First-principles data

[RPBE] Hf6TaSi7 (C2/m, no. 12): average DOS within approximately ±0.4 eV of the Fermi level = 0.342 states/eV per atom
[r2SCAN+rVV10] Mg14CdSb (P-6m2, no. 187): average DOS within approximately ±0.4 eV of the Fermi level = 0.364 states/eV per atom
[PBE] ordered NiP0.5As0.5 (Amm2, no. 38): average DOS within approximately ±0.4 eV of the Fermi level = 0.572 states/eV per atom, energy difference ΔE with respect to the Amm2 arrangement having 39% dissimilar-atom pairs = 14.16 meV per atom
[PBEsol] Ta5WN6 (Cm, no. 8): average DOS within approximately ±0.4 eV of the Fermi level = 0.255 states/eV per atom
[r2SCAN] TiTa3Co8 (P-4m2): average DOS within approximately ±0.4 eV of the Fermi level = 1.080 states/eV per atom, spin polarization near the Fermi level = 1.26 %, maximum site-projected spin moment = 1.393 μ_B
[PBE] La3TiAl2O9 (P4/mmm, no. 123), +2% uniaxial strain parallel to [110]: average DOS within approximately ±0.4 eV of the Fermi level = 0.206 states/eV per atom, spin polarization near the Fermi level = 30.88 %, maximum site-projected spin moment = 0.516 μ_B, E(ε) − E(0) = 3.451 meV per atom, σ_uniaxial (tensile > 0) = 4.904 GPa
[PBEsol] Hf2WVO8 (Cmmm, no. 65): average DOS within approximately ±0.4 eV of the Fermi level = 0.496 states/eV per atom, spin polarization near the Fermi level = 58.77 %, maximum site-projected spin moment = 1.691 μ_B
[optB88-vdW] ordered W0.5Mo0.5Se0.25Te1.75 (Pm, no. 6), +2% biaxial (001) strain at constant perpendicular cell length: average DOS within approximately ±0.4 eV of the Fermi level = 0.364 states/eV per atom
[PBE] La5Sb3 (P63/mcm, no. 193), cell parameters taken from La5Pb3: average DOS within approximately ±0.4 eV of the Fermi level = 1.158 states/eV per atom
[LDA] In2Al4N3Sb3 (P3m1, no. 156), cell parameters taken from Ga2Al4N3Sb3: average DOS within approximately ±0.4 eV of the Fermi level = 0.275 states/eV per atom
[GFN1-xTB (tight binding)] TaMo3S8 (Imm2, no. 44), +1% uniaxial strain parallel to [010]: average DOS within approximately ±0.4 eV of the Fermi level = 0.320 states/eV per atom
[PBEsol] TaNb2Si3C6 (P3m1): average DOS within approximately ±0.4 eV of the Fermi level = 0.279 states/eV per atom
[rev-vdW-DF2] CdSn5Se6 (Cmm2, no. 35): average DOS within approximately ±0.4 eV of the Fermi level = 0.191 states/eV per atom
[PBEsol] MoCrBi4 (C2, no. 5): average DOS within approximately ±0.4 eV of the Fermi level = 0.826 states/eV per atom, maximum site-projected spin moment = 3.044 μ_B
[PBE] Mn3IrCu2Al6 (P2/m, no. 10), at a pressure of 4.5 GPa: average DOS within approximately ±0.4 eV of the Fermi level = 0.468 states/eV per atom, spin polarization near the Fermi level = -23.48 %, maximum site-projected spin moment = 2.131 μ_B
[TPSS] ordered PtGe0.25Si0.75 (Cmc21, no. 36), under biaxial strain of +0.5% in the (001) plane: average DOS within approximately ±0.4 eV of the Fermi level = 0.263 states/eV per atom
[rVV10] NbWMo2Se8 (P-6m2, no. 187): average DOS within approximately ±0.4 eV of the Fermi level = 0.226 states/eV per atom
[r2SCAN] klockmannite CuSe (P63/mmc, no. 194), under biaxial strain of +2.4% in the (0001) plane: average DOS within approximately ±0.4 eV of the Fermi level = 0.353 states/eV per atom
[PBE] IrCoNiPdSi8 (R3m, no. 160): average DOS within approximately ±0.4 eV of the Fermi level = 0.234 states/eV per atom
[LDA] NbW3Se8 (P-6m2): average DOS within approximately ±0.4 eV of the Fermi level = 0.241 states/eV per atom
[r2SCAN+D3(BJ)] Mo3ReS6Se2 (P3m1, no. 156): average DOS within approximately ±0.4 eV of the Fermi level = 0.234 states/eV per atom
[LDA] ordered IrIn1.25Ga0.75 (P-43m, no. 215) (remark: doubtful): average DOS within approximately ±0.4 eV of the Fermi level = 0.464 states/eV per atom
[LDA] Mn3PtN (R-3m): average DOS within approximately ±0.4 eV of the Fermi level = 1.303 states/eV per atom, maximum site-projected spin moment = 1.420 μ_B
[LDA] SrMn2As2 (P-3m1, no. 164), spin-unpolarized: average DOS within approximately ±0.4 eV of the Fermi level = 1.122 states/eV per atom